First-principles data

| compound | space group | case | functional | result |
|---|---|---|---|---|
| C54 TiSi2 | Fddd | As substituting for Si, under +2.4% of biaxial strain in the (001) plane, 1 in 24 | SevenNet-l3i5 (machine-learned potential) | energy of substitution -0.05 eV |
| W2MoSi3Ge3 | C2 | - | PET-MAD-S 1.6+D3(BJ) (machine-learned potential) | compression modulus 187 GPa |